bare TiN(100), hydridodimethylaluminium adsorbed, 1.16 nm² cell, gas at 10 Pa; transition-state theory on rev-vdW-DF2//r²SCAN+rVV10 (remark: not checked against measurements); common logarithm of the fraction of sites occupied by the intact molecule at equilibrium at 250 °C, disregarding reactions 0.0
O vacancy filled by one H in amorphous In-Ga-Zn oxide, In:Ga:Zn atomic ratio 1:1:2, mean over sites; HSE06 hybrid DFT (remark: a learned potential made the glass; not checked against measurements; the RPA puts such levels lower in energy; some of its traps are shallow in r2SCAN, and may ionise in a larger cell); E_c − ε(−1/+1) -0.55 eV; CTL (+1/-1) depth from the CBM, including any downhill hop at each charge -0.70 eV
Rh(CH2CHCH2)(CO)2 + H → Rh(CO)2 + CH3CHCH2 reaction with all species adsorbed on Rh(111); rev-vdW-DF2 (remark: this method puts whole depositions too far uphill); reaction energy E_rxn, non-interacting separate adsorbates 0.21 eV
monolayer of MoS2, then modified (S replaced by O: 0.7 per nm²), recoil ejection of O from the surface, kick along the outward normal to the O atom, which has 3 O-Mo bonds to the surface and lies 0.54 Å below the highest atom, 1.40 nm² cell at 0 K; r2SCAN meta-GGA; mean length of its O-Mo bonds to the surface (before the kick) 2.07 Å; q(O) of the kicked atom (Bader partitioning, before recoil) -0.94 e; avg. Bader charge (bonded Mo neighbors, pre-kick) 1.25 e
amorphous-phase In2O3, O atom (bonded to 3 In; to 4 In without the defect; 3.28 Å from the defect) at an O vacancy (charge 0; the missing O was bonded to 4 In; nearest metals In at 1.8 Å, In at 2.0 Å, In at 2.6 Å, In at 3.0 Å and In at 3.7 Å); HSE06 on r²SCAN geometries (remark: such values missed their lab check; a learned potential made the glass; it may ionize in a larger cell); ¹⁷O quadrupole coupling constant (C_Q) 4.24 MHz
the aqueous cleavage of the Si-O bond of Si(CH3)(OH)2-OSi(OH)3 (a cluster model of a low-k organosilicate) by H3PO4, 3 further explicit waters, etchant at 1 mol/L, associative path; PBE0-D3(BJ)/SMD//B3LYP-D4 (remark: this method missed its lab check); complexation free energy at 25 °C (reactant complex minus separated reactants) 6.2 kJ mol⁻¹; ΔG_IM relative to the sum of the isolated reactants (adduct intermediate, T = 25 °C) 69.6 kJ mol⁻¹; Gibbs free energy of TS2 (Si–O bond cleavage with H transfer) relative to the separated reactants at 25 °C 81.5 kJ mol⁻¹; Gibbs free energy of the product complex relative to the separated reactants at 25 °C 10.2 kJ mol⁻¹
wurtzite aluminum nitride, P substitutional on Al (PAl), charge -3, spin 1/2, about C1 symmetry, nucleus: P with 1 N at 1.81 Å and 3 Al at 2.43 to 2.55 Å, part of the defect and with the most spin; HSE06 hybrid DFT (remark: this charge is never the stable one; the isotropic part lacks core polarization); ³¹P principal hyperfine coupling constant (smallest in magnitude) 175 MHz; median-magnitude eigenvalue of A(³¹P) 184 MHz; ³¹P HFC A_zz (principal value of largest magnitude) 828 MHz
3-layer WS2 with AbA BcB AbA stacking, sites lettered from the bottom, anions in capitals; HSE06 on r²SCAN+rVV10 geometries (remark: not checked against measurements); average electrostatic potential at the atoms of layer 2 relative to those of layer 1 (layers numbered from the bottom) -41.9 mV; average electrostatic potential at the atoms of layer 3 relative to those of layer 2 (layers numbered from the bottom) 41.9 mV